Simulation summary

* Rh self-diffusion along the coincidence interface of Rh(111) with TiN(001), near-coincidence 16:11 cell, rotated through 4.3°, TiN layer under 2.4% and -0.8% in-plane strain: GGA-PBEsol (remark: the same calculation in r2SCAN missed its lab check; an idealized interface) Rh monovacancy formation energy 1.17 eV, formation energy of the Rh self-interstitial atom (SIA) 3.99 eV